Simulation summary

Formula; Theory; Shortest distance across [Å]; Interface dipole [eV]
RuAl(100)/SrHfO3(010) interface; r2SCAN+rVV10; 2.10; 0.79